Compound & System & Theory & Remark & Result \\
\hline
Si$_{27}$C$_{18}$O$_{45}$H$_{54}$ model of porous organosilicate glass (SiCOH) with two methyls for every three silicon atoms & reaction Si-CH3 + NH3 → Si-NH2 + CH4 of one molecule with one Si-CH3 bond, 3-bond average, typical sites & r2SCAN on r2SCAN+rVV10 geometries & barely checked against measurements; the glass is a bond-switching model; probably about 0.2 eV too low, to judge by coupled cluster on molecules & E(TS) − E(free molecule) − E(empty glass) 2.32 eV; activation energy relative to the molecule's lowest-energy state next to the bond 2.51 eV \\
amorphous Si$_{3}$N$_{4}$ with 4.3×10¹⁴ cm⁻² NH$_{2}$ and 4.3×10¹⁴ cm⁻² NH & reaction [C2H3O2]* + Ru(PhEt)(Et-chd) → [C2H3O2]Ru(PhEt)* + Et-chd (Ru(PhEt)(Et-chd) = (1-ethyl-1,4-cyclohexadiene)(ethylbenzene)ruthenium) at a full inhibitor layer of acetic acid (bound by AcOH + NH2* → C2H3O2* + NH3; 4.3 per nm²), cell footprint 1.16 nm² & optB88-vdW//r2SCAN+rVV10 & not checked against measurements; from a constrained structure, not a true saddle; its edge-sharing tetrahedra may be unusually reactive; one patch of a glass that a learned potential made; the products lie above the transition state; the slab has a lower form & ΔE$_{TS}$ (vs. separated reactants) 1.25 eV \\
a-HfO$_{2}$ (6.7 OH/nm²) after the reaction O-H* + Ru(EtCp)2 → O-Ru(EtCp)* + EtCpH & reaction Ru(EtCp)* + H2 → RuH(EtCp)* + H* (with that H on an atom that held the fragment), cell footprint 1.19 nm² & HSE06-D3(BJ)//r2SCAN+rVV10 & not checked against measurements; one patch of a glass that a learned potential made; the reference surface relaxed to a lower form & ΔE$_{TS}$ (vs. separated reactants) 0.46 eV; reaction energy with the products still adsorbed, referenced to the separated reactants 0.40 eV \\
SiOₓ (amorphous, x = 1.75, cell formula Si$_{40}$O$_{70}$) & reaction Si-Si + HF → Si-F + H-Si of one molecule with one Si-Si bond, 3-bond average, typical sites & r2SCAN on r2SCAN+rVV10 geometries & barely checked against measurements; the glass is a bond-switching model; probably about 0.2 eV too low, to judge by coupled cluster on molecules; many such bonds gave no path & E(TS) − E(free molecule) − E(empty glass) 1.63 eV; activation energy relative to the molecule's lowest-energy state next to the bond 1.82 eV \\
bare W(110) slab & reaction HfCp(NMe2)3 → Hf(NMe2)3* + C5H5* (HfCp(NMe2)3 = (cyclopentadienyl)tris(dimethylamido)hafnium), cell footprint 1.13 nm² & RPBE//r2SCAN+rVV10 & r2SCAN+rVV10 missed its lab check on barriers; a higher saddle may lie on the way; crowded by its periodic images; the saddle may be that of another motion & ΔE$_{TS}$ (vs. separated reactants) 0.91 eV \\
Na$_{2}$Si$_{2}$O$_{5}$ (amorphous) & reaction Na-O + H2O → Na-OH + H-O of one molecule with one Na-O bond, 3-bond average, typical sites & r2SCAN on r2SCAN+rVV10 geometries & barely checked against measurements; a learned potential made the glass; probably about 0.2 eV too low, to judge by coupled cluster on molecules; the search is unsure in glasses with a metal; many such bonds gave no path; at some sites the attacked bond doesn't fully break & E(TS) − E(free molecule) − E(empty glass) 0.64 eV \\
amorphous SiO$_{2}$ network averaging 1/6 OH group per Si atom (model stoichiometry Si$_{36}$O$_{75}$H$_{6}$) & reaction Si-OH + HCl → Si-Cl + H2O of one molecule with one Si-OH bond, for one reaction site picked to give a low-energy transition state, where O joining 1 H and 1 Si at 125° is displaced from Si bonded to 4 O, breaking a 1.61 Å bond & PBE0-D3(BJ) on r2SCAN+rVV10 geometries & barely checked against measurements; the glass is a bond-switching model; probably about 0.2 eV too low, to judge by coupled cluster on molecules; the highest of 2 saddles & E(TS) − E(free molecule) − E(empty glass) 0.67 eV; activation energy relative to the molecule's lowest-energy state next to the bond 0.93 eV \\
a-Al$_{2}$O$_{3}$ with an OH site density of 7.2 sites/nm² & reaction [C4H12NSi]* + Mo(C6H6)2 → [C4H12NSi]Mo(C6H6)* + C6H6 at a full inhibitor layer of bis(dimethylamino)dimethylsilane (bound by SiMe2(NMe2)2 + H* → SiC4H12N* + C2H7N; 1.8 per nm²), cell footprint 1.11 nm² & r2SCAN+rVV10 & not checked against measurements; a structure isn't fully relaxed; from a constrained structure, not a true saddle; one patch of a glass that a learned potential made; the slab has a lower form; the true top may be higher & ΔE$_{TS}$ (vs. separated reactants) 1.79 eV \\
bare Ru(0001) slab & reaction HfCp(NMe2)3 → Hf(C5H5)(NMe2)2* + NMe2* (HfCp(NMe2)3 = (cyclopentadienyl)tris(dimethylamido)hafnium) at a full inhibitor layer of pyridine (bound by pyridine → pyridine*; 2.5 per nm²), cell footprint 1.57 nm² & optB88-vdW//r2SCAN+rVV10 & not checked against measurements; the inhibitors move aside, over an unknown barrier & ΔE$_{TS}$ (vs. separated reactants) 0.55 eV; activation barrier from the adsorbed state 1.63 eV; shift of the transition-state energy by the inhibitor, inhibited less uninhibited surface, each at its best site 2.26 eV; reaction energy with the products still adsorbed, referenced to the separated reactants -0.29 eV \\
clean (100)-oriented TiN surface & reaction MoCl5 → MoCl4* + Cl* at a full inhibitor layer of thiophene (bound by thiophene → C4H3S* + ½ H2; 3.9 per nm²), less one molecule per cell,, cell footprint 1.78 nm² & optB88-vdW//r2SCAN+rVV10 & not checked against measurements; its electronic state is in doubt & ΔE$_{TS}$ (vs. separated reactants) -3.20 eV; shift of the transition-state energy by the inhibitor, inhibited less uninhibited surface, each at its best site 1.87 eV; reaction energy with the products still adsorbed, referenced to the separated reactants -3.80 eV \\
amorphous SiCN:H with a hydrogen content of 39 at.% (simulation cell Si$_{36}$N$_{22}$C$_{28}$H$_{54}$) & reaction Si-C + H2S → Si-SH + H-C of one molecule with one Si-C bond, scission of one 1.92 Å bond chosen for its low-lying transition state, with 2 N and 2 C around the attacked silicon and 1 H and 3 Si around the leaving carbon, whose other bonds lie 93°, 102° and 146° from it & r2SCAN+rVV10 & barely checked against measurements; the glass is a bond-switching model; probably about 0.2 eV too low, to judge by coupled cluster on molecules; a higher saddle may lie on the way & E(TS) − E(free molecule) − E(empty glass) 0.63 eV; activation energy relative to the molecule's lowest-energy state next to the bond 1.10 eV \\
amorphous SiO$_{2}$ surface with 4.1 fluorine atoms per square nanometer & etch step (*O)2SiF2 + HF(g) + NH3(g) → (*O)SiF3 + *OH + NH3(g) (HF breaking the Si-O back bond, with NH3 as the proton's relay), Si site with initial bond lengths Si-F 1.56, 1.58 Å and Si-O 1.60, 1.61 Å, breaking the 1.61 Å bond, 1.45 nm² cell & r2SCAN+rVV10 & this method missed its lab check on barriers; a barrierless path may exist; a higher saddle may lie on the way; one patch of a glass that a learned potential made; one site of one small amorphous model; the saddle covers only a later part of the step; the surface is metastable, as it has a lower form & transition state energy E$_{TS}$ referenced to the free reactants -1.12 eV \\